First-principles data

Task: estimate the rev-vdW-DF2 result for the reaction CH2CHCHCH2O* → CH2CHCHCH2* + O* on Ir(211) (remark: not checked against measurements).
Answer: reaction energy (each species adsorbed separately) -0.80 eV

Task: estimate the rev-vdW-DF2//r²SCAN+rVV10 result for the reaction [C4H9S]* + MoO2Cl2 → Cl* + [C4H9S]MoO2Cl at a full inhibitor layer of butanethiol (bound by BuSH + OH* → C4H9S* + H2O; 4.1 per nm²) on amorphous MoO3 with 4.1 OH per nm² (a model of molybdenum's native oxide) (1.46 nm² cell) (remark: not checked against measurements; one patch of a glass that a learned potential made).
Answer: reaction energy (from the separated reactants to the separated products) 1.47 eV

Task: estimate the PBE0-D3(BJ) on r²SCAN+rVV10 geometries result for the reaction Si-N + HF → Si-F + H-N of one molecule with one Si-N bond in silicon-rich a-SiN:H ([H] = 13 at.%, cell composition Si52N56H16) (at one 1.79 Å bond picked for a low product, with the attacked Si bonded to 3 N and 1 Si, and the leaving N to 3 Si at angles of 111° and 128° to the bond) (remark: not checked against measurements; the glass is a bond-switching model).
Answer: energy of the molecule beside the bond before it reacts (relative to the free gas and the empty glass) -0.19 eV

Q: What does harmonic transition-state theory on optB88-vdW//rev-vdW-DF2 give for SiN(C(CH3)(NCH3))(CH3)_ad → Me-amd_ad + Si_ad at the rhodium (111) surface (Me-amd: N,N'-dimethylacetamidinate) (remark: the same calculation in rev-vdW-DF2 missed its lab check on barriers)?
A: The log10 of the forward rate constant in s⁻¹ (200 °C) is 9.7, the log10 of the forward rate constant in s⁻¹ (300 °C) is 10.2, the log10 of the forward rate constant in s⁻¹ (400 °C) is 10.6 and the log10 of the backward rate constant in s⁻¹ (300 °C, per site at unit coverages) is 9.1.

Task: estimate the rev-vdW-DF2 result for the Si-terminated tetragonal MoSi2(112) surface with one Si atom at 2.5 Å depth replaced by As (remark: this method missed its lab check on pure metals).
Answer: substitution energy (As taken from gaseous AsH3 minus 3/2 H2, Si returned to solid Si) -0.13 eV and segregation energy (from the like site 4.4 Å deep, negative if this site is favored) 0.09 eV

Q: What does r2SCAN give for an O atom (bonded to 1 In and 2 Ga; 2.81 Å from the defect) at interstitial H (charge +1; as a hydroxyl; nearest metals Ga at 2.4 Å, In at 2.7 Å, Ga at 2.8 Å, Zn at 2.9 Å and Ga at 2.9 Å) in low-density amorphous structure of InGaZnO4 at 5.53 grams per cubic centimetre (remark: not checked against measurements; a learned potential made the glass; without the cell's charged background, about 0.2 eV higher per unit of positive charge; with the core hole its sign may differ)?
A: The initial-state O 1s binding-energy shift (relative to its element's mean in the defect-free film) is 0.06 eV and the initial-state O 1s binding-energy shift (relative to the same atom without the defect) is -0.01 eV.

Q: What does r2SCAN give for complex of one oxygen vacancy and 2 fluorine atoms near the a-SiO2/a-InGaZnO4 interface (a-InGaZnO4 side of interface 2, d = 0.7 Å) (remark: one site in one model; a lower structure may be missing; not checked against measurements)?
A: The passivation reaction energy (negative if exothermic) exchanging atoms with F2 molecules (Fermi level at mid-gap of amorphous InGaZnO4) is -6.04 eV and the passivation reaction energy (negative if exothermic) from 2 HF, releasing H2 (Fermi level at mid-gap of amorphous InGaZnO4) is -0.40 eV.

Q: What does r2SCAN give for interstitial Fe in cubic indium(III) oxide (at the lowest point of the migration energy curve) (remark: not checked against measurements)?
A: The relaxation volume (charge +3, Fermi level at the valence band top) is 11.8 Å³ and the relaxation volume (charge +3, Fermi level at the conduction band bottom) is 28.0 Å³.

Task: estimate the ωB97M-V/SMD//B3LYP-D4 result for germanium Ge-Ge bond oxidation (aqueous, oxidizer H2SO5, cluster model GeH2(GeH3)-GeH3) (3 more explicit waters, c(etchant) = 1 mol/L, etchant preassembled, oxidation in one step) (remark: this method missed its lab check; the change with temperature is unreliable; B3LYP-D4 and ωB97M-V disagree, so the saddle may be misplaced; probably too high, as this functional overestimates saddles with a long O-O bond; ωB97M-V's barriers for Ge and SiGe are far above those from measured etch rates).
Answer: Gibbs energy barrier at 80 °C (largest rise from the reactants or any minimum reached first) 156.4 kJ/mol, log10 of the Eyring rate per bond in s⁻¹ (80 °C, 1 mol/L of preassociated etchant) -10.3, Gibbs energy barrier at 130 °C (largest rise from the reactants or any minimum reached first) 164.9 kJ/mol and log10 of the Eyring rate per bond in s⁻¹ (130 °C, 1 mol/L of preassociated etchant) -8.4

Q: What does LAK on r²SCAN geometries give for an O atom (neighbours Zn at 2.02 Å (which has 4 O), In at 2.09 Å (6 O), Zn at 2.09 Å (5 O), In at 2.16 Å (5 O); 2.66 Å from the defect) at interstitial H (charge 0; as H on metal; nearest metals Zn at 1.7 Å, In at 2.1 Å, Zn at 3.0 Å, Zn at 3.3 Å and In at 3.4 Å) in amorphous InZnO_x (In/Zn = 2/1) (remark: a learned potential made the glass; the structure isn't a minimum in HSE06; this form is never the stable one in HSE06)?
A: The net s spin on the atom (in its PAW sphere) is 0.002 electrons and the net p spin on the atom (in its PAW sphere) is 0.071 electrons.

Task: estimate the r²SCAN-D4//ωB97X-D3(BJ) result for gaseous RhCp(NH3) (name: ammine(cyclopentadienyl)rhodium) (remark: the singlet is spin-contaminated, so the true gap is probably about twice this).
Answer: electronic energy of the singlet relative to the triplet 0.26 eV

Task: estimate the r²SCAN-D4/SMD//B3LYP-D4 with 12 explicit outer waters result for the aqueous equilibrium [Ru(H2O)6]³⁺ + HPO4²⁻ ⇌ [Ru(HPO4)(H2O)5]⁺ + H2O (ligand, in any protonation state: phosphate) (remark: the same calculation in ωB97M-V/SMD missed its lab check; the method's mean absolute error on like measurements is 1.9 log units).
Answer: log10 of the binding constant at 25 °C 9.1

Q: What does transition-state theory on ωB97M(2)//PBE0-D3(BJ) give for the gas-phase reaction Ru(Me-amd)3 + H2O → Ru(OH)(Me-amd)2 + HMe-amd (Me-amd: N,N'-dimethylacetamidinato) (remark: not checked against measurements; the saddle lies below the separated products; the barrier from the reactants' complex may be much higher)?
A: The log10 of the rate per molecule in s⁻¹ under 100 Pa of the co-reactant (200 °C) is -2.7, the log10 of the rate per molecule in s⁻¹ under 100 Pa of the co-reactant (300 °C) is -0.6 and the log10 of the rate per molecule in s⁻¹ under 100 Pa of the co-reactant (400 °C) is -0.1.

Task: estimate the HSE06 result for interstitial O in aluminum nitride (AlN) (q = -2).
Answer: on-site force constant of O (softest direction) 15.6 eV/Å², on-site force constant of O (intermediate direction) 26.3 eV/Å² and on-site force constant of O (stiffest direction) 26.3 eV/Å²

Q: What does r²SCAN+rVV10//rev-vdW-DF2 give for H2 on Si-terminated CoSi2(111) with 16.1 preadsorbed Si atoms per nm² (slab area 1.12 × 10⁻¹⁴ cm² per cell) (remark: the same calculation in rev-vdW-DF2 missed its lab check on clean surfaces)?
A: The adsorption energy (negative if bound) is -0.04 eV and the change in adsorption energy from the clean surface (positive if weaker) is 0.01 eV.

Q: What does RPBE at r²SCAN's lattice give for a N atom occupying a P lattice site in gallium(III) phosphide (GaP) (tetrahedral Td center with net charge 0)?
A: The mean distance from N to 4 Ga neighbours (for the defect's N, 64-site cell, one k-point) is 2.072 Å.